Simulation summary

When Al₅S₈ (F4̄3m, #216) is calculated with r2SCAN+rVV10, the bulk modulus B_0 is 74 GPa.